Computed values

## cubic AlRhLi₂ [F4̄3m, #216]
LAK results
reflectance at 589 nm: 67.49 %
refractive index at 589 nm: 1.765
refractive index at 193 nm: 1.126
extinction coefficient at 193 nm: 1.170